DFT results

compound & space group & case & functional & work function [eV] & experiment \\
\hline
RuPd2NiGe2 & P4/nmm & (100) surface, 7.3 Å film & PBE & 4.40 & - \\
AuAg$_{2}$ & No. 164 & (0001) surface plane, thickness t = 14.5 Å & PBEsol & 4.71 & - \\
Al & Fm-3m & (001) surface, 10.1 Å film & LDA & 4.45 & work function = 4.41 eV (fcc, (001) face) \\
Ni$_{2}$Cu$_{3}$Al$_{5}$ & No. 123 & (110) surface plane, thickness t = 6.2 Å & PBE & 4.59 & - \\